## slab model of the monoclinic Hf0.5Zr0.5O2 (001) surface (P21/c, free-standing, 12 cation layers), Hf and Zr in alternate planes, bare
one-shot HSE06 on r2SCAN+rVV10 orbitals and geometries results
remark: this method missed its lab check; the k-mesh can miss a band edge
bulk-referenced ionization potential on the side with the higher vacuum level: 8.54 eV
bulk-referenced ionization potential on the side with the lower vacuum level: 8.25 eV